gas-phase dissociation BCl(OtBu)⁺ → B(OtBu)⁺ (as loosely held pieces) + Cl | ωB97M-V//ωB97X-D3(BJ) (remark: not checked against measurements) | 0 K dissociation energy: 5.32 eV